Relaxed structures from a DFT study of the reaction N-H* + TiF4 → N-TiF3* + HF (first ligand exchange) on β-Si3N4(0001) with 6.0 NH2 and 6.0 NH per nm²

They can include metastable forms, forms that only their symmetry keeps from distorting, and reference structures, such as a clean host or a free molecule. Many lattices were held, and may come from another functional. Learned potentials proposed many of the starting structures, and made any amorphous part.

A slab (3 F, 44 H, 69 N, 45 Si and 1 Ti atoms), relaxed in r2SCAN+rVV10 with the first 60 atoms held:
162
Lattice="13.1581 0 0 -6.5791 11.3953 0 0 0 25" pbc="T T F"
H 10.907 0.976 6
H 6.859 1.361 6
H 1.971 1.461 6
H 4.328 4.775 6
H 0.28 5.159 6
H 8.55 5.26 6
H -2.251 8.573 6
H 6.859 8.958 6
H 1.971 9.058 6
H 4.546 1.866 6.36
H -0.657 2.727 6.36
H 9.269 3.005 6.359
H -2.033 5.664 6.36
H 5.922 6.525 6.36
H 2.689 6.803 6.359
H 4.546 9.463 6.36
H -0.657 10.323 6.36
H -3.89 10.602 6.359
N 8.772 0 7.197
Si 10.487 0.212 7.197
Si 7.731 1.379 7.197
Si 1.52 2.207 7.197
N -0.203 2.392 7.197
N 4.609 2.426 7.197
N 8.752 2.779 7.197
N 2.193 3.798 7.197
Si 3.908 4.011 7.197
Si 1.152 5.177 7.197
Si 8.099 6.006 7.197
N -1.97 6.225 7.197
N 6.376 6.191 7.197
N 2.173 6.577 7.197
N -4.386 7.597 7.197
Si -2.672 7.809 7.197
Si 7.731 8.975 7.197
Si 1.52 9.804 7.197
N -0.203 9.989 7.197
N 4.609 10.023 7.197
N -4.406 10.375 7.197
N 4.386 0 8.649
N 10.985 1.02 8.649
N 1.97 1.372 8.649
N 6.783 1.406 8.649
Si 5.059 1.591 8.649
Si -1.152 2.42 8.649
Si 9.251 3.586 8.649
N -2.193 3.799 8.649
N 4.406 4.818 8.649
N 0.203 5.205 8.649
N 8.549 5.171 8.649
Si -1.52 5.389 8.649
Si 5.427 6.218 8.649
Si 2.672 7.384 8.649
N 4.386 7.597 8.649
N -2.173 8.617 8.649
N 1.97 8.969 8.649
N 6.782 9.003 8.649
Si 5.059 9.188 8.649
Si -1.152 10.017 8.649
Si -3.908 11.183 8.649
N 8.774 0 10.136
Si 10.494 0.198 10.096
Si 7.737 1.388 10.103
Si 1.507 2.207 10.102
N -0.219 2.394 10.094
N 4.617 2.412 10.093
N 8.76 2.791 10.095
N 2.193 3.797 10.131
Si 3.914 3.998 10.102
Si 1.159 5.189 10.101
Si 8.085 6.008 10.102
N -1.962 6.213 10.092
N 6.36 6.188 10.095
N 2.178 6.593 10.095
N -4.386 7.598 10.129
Si -2.665 7.799 10.102
Si 7.738 8.988 10.102
Si 1.505 9.803 10.105
N -0.219 9.99 10.094
N 4.618 10.009 10.093
N -4.4 10.39 10.093
Si -1.166 2.416 11.549
N 4.384 -0.001 11.644
N 10.998 1.001 11.551
N 1.941 1.371 11.558
N 6.795 1.415 11.556
Si 5.074 1.585 11.555
Si 9.242 3.605 11.553
N -2.196 3.802 11.646
N 4.408 4.798 11.556
N 0.214 5.215 11.554
N 8.533 5.178 11.555
Si -1.505 5.39 11.553
Si 5.415 6.201 11.557
Si 2.664 7.403 11.558
N 4.385 7.592 11.643
N -2.167 8.6 11.555
N 1.951 8.977 11.561
N 6.794 9.016 11.555
Si 5.076 9.175 11.551
Si -1.162 10.006 11.557
Si -3.913 11.195 11.557
N -0.168 2.44 12.95
N 4.547 2.449 12.93
N 8.744 2.722 12.928
N 6.42 6.21 12.938
N -2.017 6.252 12.935
N 2.17 6.526 12.938
N -0.156 10.021 12.937
N 4.547 10.035 12.928
N -4.404 10.316 12.936
Si 10.467 0.206 12.993
Si 7.712 1.363 13.028
Si 1.539 2.208 13.021
Si 3.892 4.025 13.019
Si 1.144 5.167 13.017
Si 8.114 6.004 13.023
Si -2.682 7.826 13.02
Si 7.722 8.955 13.022
Si 1.535 9.8 13.036
N 8.774 0.005 13.203
N 2.185 3.799 13.177
N 8.772 7.594 13.182
H 4.136 1.816 13.618
H -0.446 3.214 13.564
H -2.437 5.618 13.615
H 2.922 6.489 13.628
H 6.08 6.887 13.624
H 4.121 9.403 13.609
H -3.644 10.268 13.618
H -0.497 10.693 13.627
H 9.409 2.817 13.689
H 12.008 1.45 14.164
N 11.083 1.032 14.4
N 6.696 1.292 14.417
N 2.082 1.368 14.424
N 4.329 4.924 14.425
N 0.13 5.076 14.413
N 8.678 5.178 14.432
N -2.242 8.727 14.423
N 6.712 8.887 14.418
N 2.103 8.979 14.431
H 1.783 0.408 14.536
H 6.019 2.038 14.512
H 6.028 9.621 14.543
H 5.308 5.131 14.564
H -0.539 5.819 14.558
H 1.801 8.032 14.606
H -1.265 8.94 14.567
H 8.318 4.259 14.651
H 7.197 1.155 15.286
H 1.991 1.885 15.289
H 3.89 4.613 15.281
H 0.608 4.835 15.272
H 8.709 5.751 15.265
H -2.688 8.43 15.281
H 7.186 8.672 15.286
H 2.197 9.523 15.278
Ti 10.456 1.143 16.113
F 9.124 2.337 16.151
F 3.199 10.967 16.605
F 11.796 1.665 17.137
